Computed values

1. amorphous indium gallium oxide (1:2 In:Ga) with one O replaced by Cl: hybrid DFT (HSE06) (remark: a learned potential made the glass; not checked against measurements) standard deviation over sites of the reaction energy for filling the O vacancy from ½Cl$_{2}$ (charge 0 when empty, +1 when filled, Fermi level at the CBM) 0.91 eV, standard deviation over sites of the reaction energy for filling the O vacancy from ½Cl$_{2}$ (charge +2 when empty, +1 when filled, Fermi level at the CBM) 0.77 eV
2. amorphous indium gallium oxide (3:1 In:Ga) with one O replaced by N: HSE06 (relaxed in HSE06) (remark: a learned potential made the glass; not checked against measurements, and a related check on crystals missed; the sites that gave a value needn't be typical) standard deviation over sites of the reaction energy for filling the O vacancy from ½N$_{2}$ (charge 0 when empty, -1 when filled, Fermi level at the CBM) 0.43 eV
3. amorphous indium gallium oxide (1:1 In:Ga) with one O replaced by F: HSE06 (relaxed in HSE06) (remark: a learned potential made the glass; not checked against measurements; the sites that gave a value needn't be typical) standard deviation over sites of the reaction energy for filling the O vacancy from ½F$_{2}$ (charge 0 when empty, +1 when filled, Fermi level at the CBM) 0.45 eV, standard deviation over sites of the reaction energy for filling the O vacancy from ½F$_{2}$ (charge +2 when empty, +1 when filled, Fermi level at the CBM) 0.61 eV
4. nitrogen incorporated in place of oxygen in an amorphous oxide of In, Ga and Zn in the atomic ratio 2:3:1: DD-PBE0 (remark: a learned potential made the glass; not checked against measurements, and a related check on crystals missed; the sites that gave a value needn't be typical) standard deviation over sites of the reaction energy for filling the O vacancy from ½N$_{2}$ (charge 0 when empty, -1 when filled, Fermi level at the CBM) 0.57 eV, standard deviation over sites of the reaction energy for filling the O vacancy from ½N$_{2}$ (charge +2 when empty, -1 when filled, Fermi level at the CBM) 0.91 eV
5. nitrogen incorporated in place of oxygen in an amorphous oxide of In, Ga and Zn in the atomic ratio 5:1:6: hybrid DFT (HSE06) (remark: a learned potential made the glass; not checked against measurements, and a related check on crystals missed) standard deviation over sites of the reaction energy for filling the O vacancy from ½N$_{2}$ (charge 0 when empty, -1 when filled, Fermi level at the CBM) 0.35 eV, standard deviation over sites of the reaction energy for filling the O vacancy from ½N$_{2}$ (charge +2 when empty, -1 when filled, Fermi level at the CBM) 0.59 eV
6. Cl_O defect in amorphous In$_{2}$O$_{3}$: HSE06 (relaxed in HSE06) (remark: a learned potential made the glass; not checked against measurements; the sites that gave a value needn't be typical) standard deviation over sites of the reaction energy for filling the O vacancy from ½Cl$_{2}$ (charge +2 when empty, +1 when filled, Fermi level at the CBM) 0.26 eV
7. nitrogen incorporated in place of oxygen in an amorphous oxide of In, Ga and Zn in the atomic ratio 2:1:1: DD-PBE0 (remark: a learned potential made the glass; not checked against measurements, and a related check on crystals missed) standard deviation over sites of the reaction energy for filling the O vacancy from ½N$_{2}$ (charge 0 when empty, -1 when filled, Fermi level at the CBM) 0.56 eV, standard deviation over sites of the reaction energy for filling the O vacancy from ½N$_{2}$ (charge +2 when empty, -1 when filled, Fermi level at the CBM) 0.67 eV
8. chlorine incorporated in place of oxygen in an amorphous oxide of In, Ga and Zn in the atomic ratio 5:1:3: hybrid DFT (HSE06) (remark: a learned potential made the glass; not checked against measurements; the sites that gave a value needn't be typical) standard deviation over sites of the reaction energy for filling the O vacancy from ½Cl$_{2}$ (charge 0 when empty, +1 when filled, Fermi level at the CBM) 0.54 eV, standard deviation over sites of the reaction energy for filling the O vacancy from ½Cl$_{2}$ (charge +2 when empty, +1 when filled, Fermi level at the CBM) 0.87 eV
9. nitrogen incorporated in place of oxygen in an amorphous oxide of In, Ga and Zn in the atomic ratio 4:2:3: HSE06 (relaxed in HSE06) (remark: a learned potential made the glass; not checked against measurements, and a related check on crystals missed) standard deviation over sites of the reaction energy for filling the O vacancy from ½N$_{2}$ (charge 0 when empty, -1 when filled, Fermi level at the CBM) 0.68 eV
10. O-site Cl dopant in low-density a-InGaZnO$_{4}$ (5.24 g/cc): HISS (remark: a learned potential made the glass; not checked against measurements) standard deviation over sites of the reaction energy for filling the O vacancy from ½Cl$_{2}$ (charge 0 when empty, +1 when filled, Fermi level at the CBM) 0.60 eV, standard deviation over sites of the reaction energy for filling the O vacancy from ½Cl$_{2}$ (charge +2 when empty, +1 when filled, Fermi level at the CBM) 0.53 eV
11. F on O's site in amorphous In-Ga oxide (In:Ga = 2:1): hybrid DFT (HSE06) (remark: a learned potential made the glass; not checked against measurements; the sites that gave a value needn't be typical) standard deviation over sites of the reaction energy for filling the O vacancy from ½F$_{2}$ (charge 0 when empty, +1 when filled, Fermi level at the CBM) 0.24 eV, standard deviation over sites of the reaction energy for filling the O vacancy from ½F$_{2}$ (charge +2 when empty, +1 when filled, Fermi level at the CBM) 0.41 eV
12. amorphous indium zinc oxide (1:2 In:Zn) with one O replaced by Cl: HISS (remark: a learned potential made the glass; not checked against measurements; the sites that gave a value needn't be typical) standard deviation over sites of the reaction energy for filling the O vacancy from ½Cl$_{2}$ (charge 0 when empty, +1 when filled, Fermi level at the CBM) 0.38 eV, standard deviation over sites of the reaction energy for filling the O vacancy from ½Cl$_{2}$ (charge +2 when empty, +1 when filled, Fermi level at the CBM) 0.59 eV